Task: estimate the DFT (LDA) result for AlTa₄S₈ [F-43m, #216].
Answer: formation energy -1.24 eV per atom